## Pt2Si (Fm-3m)
RPA@r2SCAN results
formation energy from the elements: -0.64 eV per atom
observed: Pt2Si (I4/mmm): formation enthalpy = -213 kJ/mol (298 K)